Within r²SCAN, monoclinic Sr2MgMoO6 [P2_1/c, no. 14] is found to have a centroid of the Sr-projected phonon DOS of 124 cm⁻¹, a centroid of the Mg-projected phonon DOS of 345 cm⁻¹, a centroid of the Mo-projected phonon DOS of 274 cm⁻¹ and a centroid of the O-projected phonon DOS of 412 cm⁻¹.
Within r²SCAN, orthorhombic MgMoO4 [Cmcm, no. 63] is found to have a centroid of the Mg-projected phonon DOS of 298 cm⁻¹, a centroid of the Mo-projected phonon DOS of 298 cm⁻¹ and a centroid of the O-projected phonon DOS of 458 cm⁻¹.
hexagonal YGa2 [P6/mmm, no. 191] was studied in r²SCAN, where its centroid of the Y-projected phonon DOS equals 126 cm⁻¹ and its centroid of the Ga-projected phonon DOS equals 159 cm⁻¹.
Within r2SCAN+U, orthorhombic Sr4FePtO8 [Cmmm, no. 65] is found to have a ⟨ω_ph⟩ of 270 cm⁻¹, an equivalent Debye temperature for the first phonon frequency moment of 519 K, a widest phononic band gap of 41 cm⁻¹, a zero-point vibrational energy of 50.3 meV atom⁻¹ and a constant-volume specific heat capacity at 298 K of 0.405 kJ/(kg K).
orthorhombic TmPS [Pnma, no. 62] was studied in r²SCAN, where its centroid of the Tm-projected phonon DOS equals 110 cm⁻¹, its centroid of the P-projected phonon DOS equals 270 cm⁻¹ and its centroid of the S-projected phonon DOS equals 264 cm⁻¹.
Within r²SCAN, monoclinic Na2AgF4 [P2_1/c, no. 14] is found to have a centroid of the Na-projected phonon DOS of 203 cm⁻¹, a centroid of the Ag-projected phonon DOS of 146 cm⁻¹ and a centroid of the F-projected phonon DOS of 255 cm⁻¹.
α-TcCl3 was studied in r2SCAN+rVV10, where its ⟨ω_ph⟩ equals 210 cm⁻¹, its equivalent Debye temperature for the first phonon frequency moment equals 403 K, its widest phononic band gap equals 26 cm⁻¹, its zero-point vibrational energy equals 39.0 meV atom⁻¹ and its constant-volume specific heat capacity at 298 K equals 0.442 kJ/(kg K).
Within r²SCAN, BaInAlF6 [P3m1] is found to have a centroid of the Ba-projected phonon DOS of 83 cm⁻¹, a centroid of the In-projected phonon DOS of 75 cm⁻¹, a centroid of the Al-projected phonon DOS of 452 cm⁻¹ and a centroid of the F-projected phonon DOS of 278 cm⁻¹.
Within r²SCAN, orthorhombic BaCuV2O7 [Pnma, no. 62] is found to have a centroid of the Ba-projected phonon DOS of 96 cm⁻¹, a centroid of the Cu-projected phonon DOS of 205 cm⁻¹, a centroid of the V-projected phonon DOS of 416 cm⁻¹ and a centroid of the O-projected phonon DOS of 423 cm⁻¹.
rhombohedral NiPdF6 [R-3, no. 148] was studied in r2SCAN+U, where its centroid of the Ni-projected phonon DOS equals 230 cm⁻¹, its centroid of the Pd-projected phonon DOS equals 279 cm⁻¹ and its centroid of the F-projected phonon DOS equals 336 cm⁻¹.
Within r²SCAN, tetragonal Cu2ZnO4 [I4_1/amd, no. 141] is found to have a centroid of the Cu-projected phonon DOS of 281 cm⁻¹, a centroid of the Zn-projected phonon DOS of 177 cm⁻¹ and a centroid of the O-projected phonon DOS of 467 cm⁻¹.
tetragonal Ag2CdSiTe4 [I-42m, no. 121] was studied in r2SCAN+rVV10, where its centroid of the Ag-projected phonon DOS equals 82 cm⁻¹, its centroid of the Cd-projected phonon DOS equals 88 cm⁻¹, its centroid of the Si-projected phonon DOS equals 310 cm⁻¹ and its centroid of the Te-projected phonon DOS equals 109 cm⁻¹.